stannite CuZn2InS4 (I-42m)
functional: TM
E_form: -0.62 eV/atom

Ru₅Ni (P-6m2)
functional: DFT (PBEsol)
atomic volume: 12.9 Å³ per atom

HfTi₂S₆ (R-3), lattice fixed to that of HfZr₂S₆
functional: DD-r²SCANH
remark: doubtful: the cells may differ in a second way, such as a distortion that only some of them made, so their differences needn't come from the stated change
computed band gap Eg: 1.43 eV

Ti₂TaAl₃ (P2/m)
functional: MACE-MPA-0 (machine-learned potential)
E_form: -0.36 eV/atom